Computed values

calcium ferrite-type SrIn2O4, +2.4% uniaxial strain along [001], other dimensions held by DFT-PBEsol => lowest zone-center optical phonon frequency (negative if imaginary) 65.02 1/cm, mean clamped-ion dielectric constant 4.742, zero-frequency electronic refractive index (directional average) 2.178
LuCu4Au (space group F-43m, #216) by DFT-HSE06 => formation energy from the elements -0.34 eV/atom
TiO2(B) by vdW-DF-cx => ΔE vs. anatase -1.03 meV/atom
HgBr3 (space group C2, #5) by DFT-PBEsol => lowest zone-center optical phonon frequency (negative if imaginary) 13.88 1/cm
Sn2AsTe (space group R-3m, #166) by WC (remark: doubtful) => Fermi velocity averaged over the Fermi surface 7.044 10⁵ m/s
Na3LiSr2O4 (space group Cm) by DFT-HSE06 => calculated band gap E_g 4.40 eV
AuPt2Zn (space group I-4m2) by DFT-r2SCAN => crystal density 17.54 g/cm³, mean distance to the closest neighbouring atom 2.774 Å, cell parameter a 4.020 Å, lattice constant c 7.647 Å, average nearest-neighbor distance at the 12-coordinate Pt site 2.797 Å
BaPbC4N4S4 (space group C2) by DFT-PBEsol (remark: doubtful) => m_e* 0.86 m₀
CsNa2Bi (space group Pmmn, #59), -1% uniaxial strain along [010] by HSE12s => calculated band gap E_g 0.41 eV
ordered Cd0.8Hg0.2Se0.4Te0.6 (space group Imm2, #44) by DFT-r2SCAN => formation energy from the elements -0.56 eV/atom
Ca2AlGaO5 (space group Cm) by DFT-PBEsol => m_e* 0.39 m₀
KMgCuSe2 (space group P2/c, #13) by DFT (LDA) => cell volume per atom 24.0 Å^3/atom
MgAg2SnS4 (space group P-42m, #111), -2% biaxial strain in the (001) plane by DFT-r2SCAN => cell volume per atom 23.5 Å^3/atom
BaAuO2 (space group C2/m, #12) by DFT-r2SCAN => D(E) averaged from about 0.4 eV below to about 0.4 eV above E_F 1.117 states/eV per atom
ordered PbS0.2Te0.8 (space group R3m, #160) by HLE17 => hole eff. mass (directional harmonic avg.) 1.081 m₀
ordered Cd0.25Zn0.75Se0.75Te0.25 (space group Pmm2, #25), +2.4% uniaxial strain along [010], other dimensions held by DFT (LDA) => calculated smallest direct gap 0.635 eV